First-principles data

1. Ga7AlSb4As4 (Pm): G0W0@r²SCAN, with spin-orbit coupling where it matters, averaged at 300 K, over all directions mean hole mass by G0W0 0.22 mₑ
2. 8H-SiC (P63mc): G0W0@r²SCAN, with spin-orbit coupling where it matters, averaged at 300 K, over all directions mean hole mass by G0W0 1.19 mₑ; vs expt.: SiC (phase not stated): hole mass 1 m_e